DFT results

We ran DFT (r2SCAN) on CaScAu₂Ga₂ [#164] and found that its electric field gradient Vzz at Au is 32.9 ×10²¹ V/m², its asymmetry parameter η of the Au EFG tensor is 0.00, its modulus of the gold nuclear quadrupole coupling e²Qq/h is 435 MHz and its frequency of the uppermost Au NQR line is 218 MHz.

When Mn₄Pd₇Pt [#2] is calculated with DFT (r2SCAN), the electric field gradient Vzz at Pt is 8.21 ×10²¹ V/m² and the asymmetry parameter η of the Pt EFG tensor is 0.90.

When Ir-193 Mossbauer data on Cr₂IrB₂ [#63] is calculated with DFT (r2SCAN), the Ir Mössbauer ΔEQ is 2.69 mm/s, the electric field gradient Vzz at Ir is 17.4 ×10²¹ V/m² and the asymmetry parameter η of the Ir EFG tensor is 0.12.

When an Au(111) coating on N-terminated Ti₃AlN(111) (antiperovskite structure) is calculated with r2SCAN+rVV10 (remark: this method failed its lab check), the contact angle θ is 10 degrees.

We ran DFT (r2SCAN) on Au-197 Mossbauer data on AuSb₂Se [#12] and found that its Au Mössbauer ΔEQ is -0.56 mm/s, its electric field gradient Vzz at Au is -5.27 ×10²¹ V/m² and its asymmetry parameter η of the Au EFG tensor is 0.11.

We ran r2SCAN with HSE06 band edges on Nb_Zr in Hf₇ZrO₁₆ [#2] and found that its ε(+/0) − Ev is 3.82 eV, its Ec − ε(+/0) is 1.76 eV and its Ec − ε(0/-) is 1.12 eV.

We ran hybrid DFT (HSE06) on a randomly substituted solid solution of As₁.₈Bi₀.₂Te₃ [#166] and found that its calculated Eg is 0.8 eV.

We ran DFT (r2SCAN) on Au-197 Mossbauer data on Ag₈AuF₆ [#147] and found that its Au Mössbauer ΔEQ is 0.21 mm/s, its electric field gradient Vzz at Au is 1.98 ×10²¹ V/m² and its asymmetry parameter η of the Au EFG tensor is 0.00.

When neutral V_In in YCu₄In [#216] (indium-rich environment) is calculated with DFT (r2SCAN) (remark: ends as Cu on In's site, 4.7 Å from a vacancy of Cu), the change in net magnetisation is 0.0 μ_B.

When Mg₂HgCdS₄ [#121] is calculated with DFT (r2SCAN), the electric field gradient Vzz at Hg is -2.57 ×10²¹ V/m² and the asymmetry parameter η of the Hg EFG tensor is 0.00.

We ran DFT (r2SCAN) on Ir-193 Mossbauer data on Ti₂MnIr [#123] and found that its Ir Mössbauer ΔEQ is -1.82 mm/s, its electric field gradient Vzz at Ir is -11.8 ×10²¹ V/m² and its asymmetry parameter η of the Ir EFG tensor is 0.00.

When La2Ir2Zn [C2/c] is calculated with DFT (r2SCAN), the electric field gradient Vzz at Ir is -35.4 ×10²¹ V/m² and the asymmetry parameter η of the Ir EFG tensor is 0.91.